DFT results

intermetallic Tm5In3 in P6_3/mcm, no. 193 was studied in r²SCAN, where its mean atomic volume equals 28 Å³/atom.
Within r²SCAN, cobalt palladium germanide (CoPdGe4) in R-3m, no. 166 is found to have a reflection dip wavelength λ_dip of 520 nm and a reflectance at the local minimum of the reflection spectrum of 48 %.
Within r²SCAN, intermetallic Sc3AgGa in Cmcm, no. 63 is found to have a g(EF) of 0.64 per eV per atom.
Within r²SCAN+U, CaLaMnSnO6 in P1, no. 1 is found to have a single-crystal elastic constant C45 of 1.0 GPa, a single-crystal elastic constant C46 of -2.4 GPa and a single-crystal elastic constant C56 of 2.2 GPa.